Simulation summary

Q: What does r²SCAN+rVV10 give for Ca3SnSe4 in P4/mmm, no. 123?
A: The energy of formation is -1.85 eV/atom.